Calculated properties

The (100) surface of Ba8La (I4/mmm) (12.6 Å film) was studied in HSE06 (remark: doubtful: it includes the strain energy of another functional's geometry), where its surface formation energy equals 0.37 J/m^2. Within r2SCAN+rVV10, the (111) facet of face-centered cubic Pd (thickness t = 8.9 Å) (remark: doubtful: it includes the strain energy of another functional's geometry) is found to have a surface formation energy of 1.88 J/m^2. Measurements on Pd (fcc, Fm-3m) find a mean surface energy of 2.1 J/m². The (100) surface of IrSiTe (P21/c) (17.3 Å film) was studied in HSE06, where its surface formation energy equals 0.89 J/m^2. The (10-10) facet of Co2CdF6 (P-31m, #162) (thickness t = 9.0 Å) was studied in r2SCAN+rVV10 (remark: doubtful: it includes the strain energy of another functional's geometry), where its surface formation energy equals 0.97 J/m^2. Within PBEsol, the (101) facet of Y2BaO2 (I4/mmm, #139) (thickness t = 7.7 Å) is found to have a surface formation energy of 0.71 J/m^2. The (11-20) facet of In3Se (R-3m, #166) (thickness t = 9.8 Å) was studied in HSE06 (remark: doubtful: it includes the strain energy of another functional's geometry), where its surface formation energy equals 0.32 J/m^2. The (110) facet of MoCrAs2 (Pmc21, #26) (thickness t = 8.7 Å) was studied in SevenNet-0 (machine-learned potential), where its surface formation energy equals 0.84 J/m^2. The (10-10) facet of CdPb2STe2 (P-3m1, #164) (thickness t = 11.3 Å) was studied in r2SCAN+rVV10, where its surface formation energy equals 0.52 J/m^2. Within HSE06, the (001) facet of IrSc2O6 (P42/mnm, #136) (thickness t = 4.7 Å) (remark: doubtful: it includes the strain energy of another functional's geometry) is found to have a surface formation energy of 1.67 J/m^2. The (100) facet of Cd2OSe (Pnma, #62) (thickness t = 12.0 Å) was studied in SevenNet-l3i5 (machine-learned potential), where its surface formation energy equals 0.37 J/m^2. The (001) facet of Ti4HfC2N3 (C2/m, #12) (thickness t = 4.8 Å) was studied in HSE06 (remark: doubtful: it includes the strain energy of another functional's geometry), where its surface formation energy equals 2.69 J/m^2. The (100) surface of AgSbSe3 (C2/m) (6.8 Å film) was studied in r2SCAN, where its surface formation energy equals 0.15 J/m^2. The (100) facet of Al2CuNiLa (P4/nmm, #129) (thickness t = 6.3 Å) was studied in optB86b-vdW (remark: doubtful: it includes the strain energy of another functional's geometry), where its surface formation energy equals 1.46 J/m^2. The (10-10) facet of Ni2CoRu (R-3m, #166) (thickness t = 4.4 Å) was studied in optPBE-vdW (remark: doubtful: it includes the strain energy of another functional's geometry), where its surface formation energy equals 2.44 J/m^2. Within r2SCAN, the (101) facet of AuZr8 (I4/mmm, #139) (thickness t = 11.6 Å) is found to have a surface formation energy of 1.71 J/m^2. The (110) surface of half-Heusler TiRhSb (F-43m) (6.4 Å film) was studied in PET-MAD-S 1.6 (machine-learned potential), where its surface formation energy equals 1.78 J/m^2. Within PBEsol, the (010) surface of YbTaO4 (P2/c) (10.7 Å film) is found to have a surface formation energy of 0.76 J/m^2. The (110) facet of InCoTi2 (C2/m, #12) (thickness t = 9.0 Å) was studied in BEEF-vdW (remark: doubtful: it includes the strain energy of another functional's geometry), where its surface formation energy equals 1.66 J/m^2. The (100) facet of NpNaCO5 (Pmn21, #31) (thickness t = 4.9 Å) was studied in BEEF-vdW (remark: doubtful: it includes the strain energy of another functional's geometry), where its surface formation energy equals 0.72 J/m^2. Within PBEsol, the (110) facet of In2IrBa (Cmcm, #63) (thickness t = 12.3 Å) is found to have a surface formation energy of 1.00 J/m^2. Within r2SCAN, the (010) facet of HfY2MgO6 (P21/c, #14) (thickness t = 8.5 Å) is found to have a surface formation energy of 1.54 J/m^2. The (110) surface of MnP-type WP (Pnma) (7.0 Å film) was studied in r2SCAN, where its surface formation energy equals 2.35 J/m^2. The (001) facet of PdSr2Ba (Cmcm, #63) (thickness t = 10.4 Å) was studied in PBEsol, where its surface formation energy equals 0.40 J/m^2. The (100) surface of PdAu2Zn6 (C2/m) (16.7 Å film) was studied in PBEsol, where its surface formation energy equals 1.34 J/m^2.